First-principles data

Within OFR2, the (110) surface of Nb3In [P4/mmm] (12.0 Å film) is found to have a workfunction of 4.58 eV.